Calculated properties

According to r2SCAN+rVV10 on r2SCAN geometries, one impact of a neutral 50 eV Ar atom on low-quartz SiO2(0001) with 9.7 geminal silanols per square nanometre, in which 6.3 OH per square nanometre have been exchanged for Cl (incident along the normal, on a line that passes 1.52 Å from Cl 0.7 Å above the top and 1.33 Å from O 2.2 Å below the top, slab at 0 K) (remark: not checked against measurements; one trajectory, not a mean) has a ΔE_final of the relaxed Ar-holding slab and everything that left it, at rest, relative to the untouched slab plus free Ar of 3.53 eV.